1. one additional Ar atom incorporated in an amorphous Ti₃₅Al₁₅N₅₀ matrix, not ZPE-corrected, mean across cells: PBEsol on rescaled r²SCAN geometries (remark: not checked against measurements; a site's energy may be too low, if the glass itself settled; a cell of the glass isn't fully settled; a most stable site has a host atom moved to another place, and a lower one may have been missed; the glass itself settled at a site, which makes this unsure; a learned potential made the glass) E_sol at the most favorable site per atom, from gaseous Ar 2.02 eV
2. one additional S atom incorporated in an amorphous TaN matrix, energetically most favourable site in one cell, with tantalum neighbours 2.37, 2.43, 2.46 and 2.67 Å away, ZPVE omitted: PBEsol on rescaled r²SCAN geometries (remark: not checked against measurements; the glass itself settled at a site, which makes this unsure; a most stable site has a host atom moved to another place, and a lower one may have been missed; a learned potential made the glass) absorption energy per atom at the most stable site relative to triplet-state S₂ gas -2.47 eV
3. one additional N atom incorporated in an amorphous TaC matrix, not ZPE-corrected, mean across cells: RPBE on rescaled r²SCAN geometries (remark: not checked against measurements; the glass itself settled at a site, which makes this unsure; a cell of the glass isn't fully settled; a most stable site has a host atom moved to another place, and a lower one may have been missed; a site's energy may be too low, if the glass itself settled; a learned potential made the glass) energy change per atom on dissolving from N₂ gas into the most stable site -1.32 eV
4. one additional Cl atom incorporated in an amorphous Ru₃₇Ta₃₇N₂₆ matrix, in one cell, at the most stable site, with nearby atoms N 2.64, Ta 2.64, Ta 2.66, Ta 2.69, N 2.77, Ta 2.82, N 2.88, N 2.89, N 2.90, Ta 2.92, Ta 3.36 Å away, without zero-point energy: RPBE on rescaled r²SCAN geometries (remark: not checked against measurements; a learned potential made the glass) energy change per atom on dissolving from Cl₂ gas into the most stable site -0.67 eV